First-principles data

We ran rev-vdW-DF2 on the band of the antisymmetric Hf-Cl stretch of Cl bonded to Hf (one mode per cell) at the reacting site before the step O-HfCl3* + H2S → O-HfCl2(SH)* + HCl (earlier: HfCl4 binds at O-H and loses Cl as HCl) on α-cristobalite SiO2(101) with 4.9 single silanols per nm² (1.6 nm² cell) (remark: such values missed their lab check in r2SCAN+rVV10; less sure, as it couples to atoms that were held) and found that its harmonic frequency ω is 347 cm-1.

We ran r2SCAN+rVV10 on the band of the antisymmetric stretch of H bonded to B and Ge (mixed with the symmetric stretch of H bonded to B and Ge; one mode per cell) at the reacting site after the step B2H6(g) → BH3* + BH3(g) (at the two atoms of one dimer (bare Ge and bare Ge)) on otherwise H-covered Si(001)-2×1, with its top layer of Ge (slab model with a cell area of 2.4 nm²) (remark: the product may have lower forms) and found that its harmonic frequency ω is 1333 cm-1 and its harmonic band position after H → D exchange is 947 cm-1.